Simulation summary

At the PBE+D3(BJ) level, BiSb5Se3Te6 [Cm, monoclinic] shows a cell volume per atom of 29.9 Å³/atom.